First-principles data

According to PBEsol, Ba substituting for Ra in RaSrHfSnO6 (space group F-43m) (1 in 4) has a substitution energy of -0.51 eV. At the PBEsol level, substitutional S on the O site in Ba$_2$YbNbO$_6$ (space group Fm-3m) (1 out of 18) shows a substitution energy of 3.60 eV.